DFT results

Crystal  Symmetry  System  Functional  Remark  Ionization energy [eV]
(10$\bar{1}$0)-oriented Ra$_{2}$SrPo$_{3}$ surface  P$\bar{3}$m1, #164  thickness t = 13.1 Å  TM  doubtful: the cell's symmetry or starting geometry may have kept it from a lower structure  3.71
(010)-oriented Pb$_{4}$SnS$_{3}$Se$_{2}$ surface  Cm, #8  thickness t = 4.2 Å  DFT-HSE06  -  5.14
RbSrCl₃(001) surface  #62  thickness t = 7.6 Å  DFT-r2SCAN  -  6.95
(11$\bar{2}$0)-oriented Al$_{4}$NP$_{3}$ surface  R3m, #160  thickness t = 5.5 Å  optB88-vdW  -  5.51
thallium cadmium antimonide TlCdSb  -  (010)-oriented film, ca. 10 Å thick, outermost thallium exchanged for indium  DFT-HSE06  -  4.18
(100)-oriented Hg$_{3}$SSe$_{2}$ surface  Cmc2$_{1}$, #36  thickness t = 12.8 Å  HLE17  -  6.96
(10$\bar{1}$1)-oriented corundum-type vanadium sesquioxide surface  R$\bar{3}$c, #167  thickness t = 7.9 Å  DFT-HSE06  doubtful  4.19
rubidium lithium zinc oxide RbLiZnO$_{2}$  C2/m, #12  (110) surface plane, thickness t = 12.7 Å  DFT-HSE06  -  4.08
(100)-oriented SrCuSeF surface  P4/nmm, #129  thickness t = 8.0 Å  DFT-PBEsol  -  3.76
francium telluride Fr$_{2}$Te$_{3}$  Cmc2$_{1}$, #36  (110) surface plane, thickness t = 20.8 Å  DFT-HSE06  -  4.37
Ge₃SSeTe(010) surface  #8  thickness t = 9.9 Å  DFT-PBEsol  -  4.77
tin germanide SnGe$_{3}$  C2, #5  (100) surface plane, 4.2 Å slab, dangling bonds saturated with H  HISS  doubtful: this k-mesh is coarse for a metal  5.46
Hf$_{5}$Se$_{6}$Te$_{4}$  Cm, #8  two-dimensional crystal, N = 2 layers  r2SCAN+D3(BJ)  -  5.01
potassium cadmium chloride K$_{2}$CdCl$_{4}$  C2/m, #12  (100) surface plane, thickness t = 5.7 Å  DFT-HSE06  -  6.78
Al2PAs  -  (110) film, about 8 Å thick, with Sb for the outermost As  WC  -  5.34
magnesium scandium manganese sulfide Mg$_{2}$Sc$_{2}$MnS$_{6}$  -  (110)-oriented film, about 10 Å thick, orientation given in the ordered crystal's axes, with tellurium in place of the outermost sulfur  mBEEF  -  5.68